copper (space group Fm-3m), atomic Se adsorbate on the (111)-oriented surface, unreconstructed, with the B step (close-packed, with a triangular microfacet), on the vicinal (332) surface with terraces 11.7 Å wide, one Se per 7.6 Å of step; r2SCAN+rVV10 on rescaled PBEsol geometries (remark: not checked against measurements); step binding energy (most stable step site vs. most stable terrace site, positive if the step is favored) 0.36 eV; shift in step-edge energy per unit length for terrace-to-step transfer of selenium -47 meV/Å; log10 enrichment factor of the preferred step site over the preferred terrace site from dilute-limit Boltzmann statistics at 25 °C 6.1; log10 enrichment factor of the preferred step site over the preferred terrace site from dilute-limit Boltzmann statistics at 200 °C 3.8; log10 enrichment factor of the preferred step site over the preferred terrace site from dilute-limit Boltzmann statistics at 400 °C 2.7